crystal & system & functional & remark & binding energy with respect to atomic H (positive = exothermic binding) at E$_{F}$ = E$_{V}$ of amorphous InGaZn$_{4}$O$_{7}$ [eV] & energy gain on capture of a free H atom (positive if bound), Fermi level at the centre of the a-InGaZn$_{4}$O$_{7}$ gap [eV] & E$_{bind}$ of H (isolated-atom reference, positive = stable against loss of the atom), E$_{F}$ at the amorphous InGaZn$_{4}$O$_{7}$ CBM [eV] \\
\hline
H-decorated O vacancy near the interface of amorphous HfO$_{2}$ on amorphous InGaZn$_{4}$O$_{7}$ & 0.1 Å into the a-InGaZn$_{4}$O$_{7}$ from interface 2 & r²SCAN & one site in one model; a lower structure may be missing; the passivant doesn't stay bonded at the defect; includes a wider rearrangement of the stack; its depth differs with its charge; not checked against measurements & 4.63 & 3.97 & 3.31 \\